DFT results

W2Fe6SiGe3 (I4mm) | MACE-MPA-0 (machine-learned potential) (remark: without LO-TO splitting) | highest phonon wavenumber at q = 0 (without LO–TO splitting): 288 cm^-1